* tetragonal intermetallic Ca5Ag4Sn [#123]: r2SCAN spectral reflectance R(λ) at 450 nm 49 %, spectral reflectance R(λ) at 550 nm 56 %, spectral reflectance R(λ) at 633 nm 68 %, spectral reflectance R(λ) at 650 nm 69 %
* rhombohedral intermetallic V2MoRh9 [#160]: r2SCAN spectral reflectance R(λ) at 450 nm 74 %, spectral reflectance R(λ) at 550 nm 74 %, spectral reflectance R(λ) at 633 nm 72 %, spectral reflectance R(λ) at 650 nm 72 %